First-principles data

With MACE-MPA-0 (machine-learned potential), we obtain for Cs2CuTe2 in No. 12 an enthalpy of formation of -0.65 eV/atom. Calculations on Ta4ZnSnC2 in No. 187 with mBEEF (remark: doubtful: it includes the strain energy of another functional's geometry) yield an enthalpy of formation of -0.34 eV/atom.